First-principles data

We ran r2SCAN meta-GGA on a neutral missing La atom in tetragonal GaIr4La2As3 (space group No. 115) (30-atom supercell) and found that its N(E) within ~0.4 eV of EF is 0.489 states/eV per atom.

When trigonal Ag3Rh2Mg4(10-10) surface (space group No. 164) (d_slab = 15.4 Å) is calculated with DFT (PBEsol), the surface energy σ is 1.5 J m⁻².

We ran HSE06+D3(BJ) on a Nb substitutional on Hf (site 1 of 3) in monoclinic VHf3S8 (space group No. 10) (1 of 6 replaced) and found that its N(E) within ~0.4 eV of EF is 0.179 states/eV per atom, its spin polarization near the Fermi level is 64.88 %, its M_tot per cell is 2.928 μ_B and its largest local spin magnetic moment μ_spin is 1.235 μ_B.

When trigonal Cu4NiCo7 (space group No. 156) is calculated with MACE-MPA-0 (machine-learned potential), the compression modulus is 168 GPa.

When a S substitutional on O in monoclinic AgNCO (space group No. 11) (1 of 8 replaced) is calculated with rVV10 (remark: doubtful: it relaxed to a cell whose proportions differ from the given one's by over 8%), the computed largest spacing between adjacent energy levels near the Fermi level is 1.443 eV and the computed energy gap between occupied and unoccupied states is 1.443 eV.

When monoclinic Ta2S3(110) surface (space group No. 11) (d_slab = 11.4 Å) is calculated with GAM, the ionisation energy is 3.5 eV.

We ran DFT (PBEsol) on triclinic PdCuTa10 (space group No. 2) and found that its N(E) within ~0.4 eV of EF is 0.819 states/eV per atom, its G_VRH is 64.58 GPa, its VRH-averaged elastic modulus E is 175.6 GPa, its max. Γ phonon freq. (computed cell) is 184.2 cm-1, its Ta5Cu–Ta5Pd mixing energy (C2/m endmembers as reference) is 6.147 meV per atom and its ν (Hill average) is 0.360.

When neutral antisite Au on the Ga sublattice (site 2 of 2) in tetragonal Ga3AuSc4 (space group No. 123) (32-atom supercell, referenced to the pure elements) is calculated with DFT (PBEsol) (remark: doubtful), the E_form is -0.5 eV.